Calculated properties

Ruddlesden–Popper Sr3V2O7 (I4/mmm) by r2SCAN+U -> strain at ultimate tensile strength (UTS) 8 %, σ_ideal (tension ∥ c) 10.0 GPa
Al3Dy (R-3m) by r²SCAN -> strain at ultimate tensile strength (UTS) 24 %, σ_ideal (tension ∥ c) 14.1 GPa
dimagnesium stannide (P-62m) by r²SCAN -> strain at ultimate tensile strength (UTS) 40 %, σ_ideal (tension ∥ c) 9.00 GPa
paramelaconite (Cu4O3) by r²SCAN -> strain at ultimate tensile strength (UTS) 25 %, σ_ideal (tension ∥ c) 37.1 GPa
Hf6RuSb2 (P-62m) by r²SCAN -> strain at ultimate tensile strength (UTS) 31 %, σ_ideal (tension ∥ c) 19.0 GPa
Ca3TeO6 (R-3) by r²SCAN -> strain at ultimate tensile strength (UTS) 20 %, σ_ideal (tension ∥ c) 17.4 GPa
NbP (P-6m2) by r²SCAN -> strain at ultimate tensile strength (UTS) 24 %, σ_ideal (tension ∥ c) 47.5 GPa
Cr2CdTe4 (Fd-3m) by r²SCAN -> strain at ultimate tensile strength (UTS) 28 %, ideal tensile strength along ⟨100⟩ 8.45 GPa
AlB2-type MgB2 (P6/mmm) by r²SCAN -> strain at ultimate tensile strength (UTS) 20 %, σ_ideal (tension ∥ c) 30.3 GPa
MnMg6O8 (Fm-3m) by r²SCAN -> strain at ultimate tensile strength (UTS) 28 %, ideal tensile strength along ⟨100⟩ 20.4 GPa
MgBaSi (P4/nmm) by r²SCAN -> strain at ultimate tensile strength (UTS) 12 %, σ_ideal (tension ∥ c) 2.09 GPa
La16Al13 (P-62m) by r²SCAN -> strain at ultimate tensile strength (UTS) 16 %, σ_ideal (tension ∥ c) 5.88 GPa
AlLu3O6 (R-3) by r²SCAN -> strain at ultimate tensile strength (UTS) 20 %, σ_ideal (tension ∥ c) 28.2 GPa
strontium nickelate (Pm-3m) by r²SCAN -> strain at ultimate tensile strength (UTS) 16 %, ideal tensile strength along ⟨100⟩ 14.53 GPa
BiCu7O12 (Im-3) by r2SCAN+U -> strain at ultimate tensile strength (UTS) 12 %, ideal tensile strength along ⟨100⟩ 19.1 GPa
Mn7YO12 (Im-3) by r2SCAN+U -> strain at ultimate tensile strength (UTS) 32 %, ideal tensile strength along ⟨100⟩ 16.6 GPa
Suzuki-type CoLi6Cl8 by r²SCAN -> strain at ultimate tensile strength (UTS) 20 %, ideal tensile strength along ⟨100⟩ 3.06 GPa
calcium magnesium silicide (P4/nmm) by r²SCAN -> strain at ultimate tensile strength (UTS) 12 %, σ_ideal (tension ∥ c) 6.03 GPa
A-site-ordered perovskite Fe4Cu3SrO12 by r²SCAN -> strain at ultimate tensile strength (UTS) 24 %, ideal tensile strength along ⟨100⟩ 22.5 GPa